bare NiAl(110), surface Ni atom (bonded to 6 Al and 4 Ni, and to Al of the adsorbate; 0.2 Å below the adsorbate-free surface's top heavy atom) beside intact adsorbed AlMeCl2, coverage 1.08 per nm² by RPBE ΔSCF on r²SCAN+rVV10 geometries (remark: its lab check passed, but had no case like this) → Ni 2p3/2 binding energy (referenced to the Fermi level, calibrated to one measured line) 853.14 eV, Ni 2p3/2 binding energy shift relative to the substrate peak 0.27 eV